Crystal, Space group, Theory, Remark, Excess enthalpy over a mechanical mixture of P-3m1 Ba3OS2 and P-3m1 Sr3OS2 [meV/atom]
Sr5BaO2S4, "Cm, #8", LDA, doubtful: it includes the strain energy of another functional's geometry, 2.423